MACE-MPA-0 (machine-learned potential) run on Sn3Ge3P5N3 [P-6] (remark: doubtful: it relaxed to a cell whose proportions differ from the given one's by over 8%) finished: formation energy = 0.29 eV per atom